Calculated properties

A 2D sheet of germanium carbide (P-6m2) (3 ML) was studied in AM05, where its ionization potential equals 4.89 eV.

The (001) facet of rock-salt tin monotelluride (d_slab = 6.3 Å) was studied in PBEsol, where its ionization potential equals 3.88 eV.